DFT results

Task: estimate the r²SCAN result for Sc3Co in P63/mmc (on the lattice of Sc3Sn).
Answer: mean nearest-neighbour (NN) spacing 3.079 Å and average Co-site bond length (12 nearest neighbors) 3.160 Å